First-principles data

- NbMoS4 (C2/m): PBE+D3(BJ) avg. interlayer spacing 5.934 Å